DFT results

Formula & Space group & System & Theory & Result \\
\hline
Er2Os2Al & Immm & - & DFT (r2SCAN) & G-modulus 42 GPa; E-modulus 113 GPa \\
ordered Sc₀.₅In₀.₅N & Pna2₁ & - & hybrid DFT (HSE06) & V/N 15 Å3/atom \\
Nb₇Rh₆(202̄5) surface & R3̄m & - & DFT (r2SCAN) & vacuum work function 4.4 eV \\
AlZr₄N₃ & P6₃/mmc & face: (0 0 1), rich: N & DFT (r2SCAN) & surface energy of the most stable (001) termination in the N-rich limit 2.30 J m-2 \\
ScCu₅Ga₇ & Imm2 & - & DFT (r2SCAN) & V/N 14 Å3/atom \\
CaZnSiO₄·H₂O & Cc & - & PBE0 & formation energy from the elements -2.2 eV per atom \\
β-hafnium molybdate & - & - & G0W0@r2SCAN & calculated Eg,dir − Eg (G0W0, no excitonic effects) 0.10 eV \\
Hf3BN2 & Immm & interstitial Ni & DFT (r2SCAN) & Eb of one added Ni atom -4.16 eV; ΔV_rel(Ni_i) 15.2 Å^3; change in total magnetic moment of the cell on adding one Ni atom 0.00 μ_B \\